{"compound": "KRbSbF5", "space_group": "Cmcm", "method": "r²SCAN+rVV10", "bulk elastic modulus [GPa]": 29}
{"compound": "In3LaCa2", "space_group": "Cmmm", "method": "r²SCAN", "bulk elastic modulus [GPa]": 42}
{"compound": "LaAsS", "space_group": "I4/mmm", "method": "r²SCAN", "bulk elastic modulus [GPa]": 81}
{"compound": "BiCaSr2O6", "space_group": "P21/c", "method": "r²SCAN", "bulk elastic modulus [GPa]": 102}
{"compound": "Ta3SiC", "space_group": "Cmcm", "method": "r²SCAN", "bulk elastic modulus [GPa]": 256}
{"compound": "InAuNb2", "space_group": "I4/mmm", "method": "r²SCAN", "bulk elastic modulus [GPa]": 165}
{"compound": "Ta5Si3B", "space_group": "P63/mcm", "method": "r²SCAN", "bulk elastic modulus [GPa]": 235}
{"compound": "Al3Co2Ti", "space_group": "P4/mmm", "method": "r²SCAN", "bulk elastic modulus [GPa]": 148}
{"compound": "KSb2PO12S2", "space_group": "P-1", "method": "r²SCAN", "bulk elastic modulus [GPa]": 30}
{"compound": "Pd4TiZr2As4", "space_group": "Pm", "method": "r²SCAN", "bulk elastic modulus [GPa]": 136}
{"compound": "Ag2GaSe2S", "space_group": "Cc", "method": "r²SCAN", "bulk elastic modulus [GPa]": 59}
{"compound": "AgPdTiZr", "space_group": "P4mm", "method": "r²SCAN", "bulk elastic modulus [GPa]": 125}
{"compound": "Heusler Pd2LiGe", "space_group": "Fm-3m", "method": "r²SCAN", "bulk elastic modulus [GPa]": 135}
{"compound": "MgB2S4O16", "space_group": "C2/c", "method": "r²SCAN", "bulk elastic modulus [GPa]": 35}
{"compound": "CaRuB4", "space_group": "Cmmm", "method": "r²SCAN", "bulk elastic modulus [GPa]": 201}
{"compound": "Sn3AsTeS", "space_group": "P21/m", "method": "r²SCAN+rVV10", "bulk elastic modulus [GPa]": 31}
{"compound": "ZnAu7Ca2", "space_group": "P-4m2", "method": "r²SCAN", "bulk elastic modulus [GPa]": 93}
{"compound": "Ni2Mg3", "space_group": "R-3", "method": "r²SCAN", "bulk elastic modulus [GPa]": 68}
{"compound": "Sn4InSr", "space_group": "Immm", "method": "r²SCAN", "bulk elastic modulus [GPa]": 39}
{"compound": "La5Zn2Sn5", "space_group": "C2/m", "method": "r²SCAN", "bulk elastic modulus [GPa]": 55}
{"compound": "Co6SrO11", "space_group": "P63/mmc", "method": "r²SCAN+U", "bulk elastic modulus [GPa]": 196}
{"compound": "ZnPd7Ba2P3", "space_group": "I-4m2", "method": "r²SCAN", "bulk elastic modulus [GPa]": 100}
{"compound": "Ni2ZrLaAs2", "space_group": "P-3m1", "method": "r²SCAN", "bulk elastic modulus [GPa]": 129}
{"compound": "ordered Sr2Sb0.5As0.5", "space_group": "P4/mmm", "method": "r²SCAN+rVV10", "bulk elastic modulus [GPa]": 34}